Simulation summary

crystal  symmetry  functional  enthalpy of formation [eV per atom]
RaMgCrF$_7$  No. 14  r2SCAN+U  -3.7
Zr$_2$Pd$_3$Cd  No. 123  r2SCAN  -0.6
Hg$_2$CdTe$_2$S  No. 44  r2SCAN+rVV10  -0.3
ZrTi$_2$Ge  No. 82  r2SCAN  -0.5
KPd2In3  P6/mmm  r2SCAN+rVV10  -0.4
Sr3In2P4  Pnnm  r2SCAN+rVV10  -1.0
HfTiN$_2$  No. 194  r2SCAN  -1.9
Al2BiSb  P-4m2  r2SCAN+rVV10  -0.1